* O-covered Ir(111) (0.25 ML, fcc sites, 2×2), intact adsorbed C2H2, coverage 0.98 per nm²: r²SCAN on r²SCAN+rVV10 geometries (remark: a bond of the surface opens) work function Φ of the adsorbate/substrate system 5.18 eV
* clean C54-TiSi₂(001), intact adsorbed SiH3, coverage 0.64 per nm²: r²SCAN on r²SCAN+rVV10 geometries (remark: the thin slab distorts; the surface is metastable, as it has a lower form) work function Φ of the adsorbate/substrate system 3.94 eV
* bare Nb(110), adsorbed product of the step MoCl5 → MoCl4* + Cl*, coverage 0.81 per nm²: r²SCAN on r²SCAN+rVV10 geometries (remark: the product may have lower forms) work function Φ of the adsorbate/substrate system 3.95 eV